Computed values

* tetragonal HfZr2Fe intermetallic (space group P4/mmm): DFT (LDA) density of states within about 0.2 eV of the Fermi level 1.178 states/eV per atom, mean Fermi velocity 3.115 10⁵ m/s
* orthorhombic ordered Ga0.5Al0.5P0.5Sb0.5 (space group Pmm2): DFT-PBE (remark: without LO-TO splitting) top optical phonon 377 cm-1
* rhombohedral ordered FeCo2In0.5Al0.5 (space group R-3m), under biaxial strain of +2.4% in the (0001) plane: DFT-PBE volume 12.9 Å³/atom
* orthorhombic LiGaAsCl (space group I212121): DFT-PBE (remark: doubtful) mean electronic relative permittivity 6.221
* tetragonal KNaFeF4 (potassium sodium iron fluoride) (space group I4mm), at a pressure of 6 GPa: PBE0 largest spin moment on one atom 3.381 μB
* orthorhombic lanthanum scandate (space group Pmm2): MACE-MPA-0 (machine-learned potential) energy of formation -3.39 eV/atom
* tetragonal Ti4CN2 (space group I4/mmm), in the Hf4CN2 lattice: DFT (LDA) density of states within about 0.2 eV of the Fermi level 0.733 states/eV per atom
* In2PAs (space group Pmn21): PBE+D3(BJ) energy of formation -0.20 eV/atom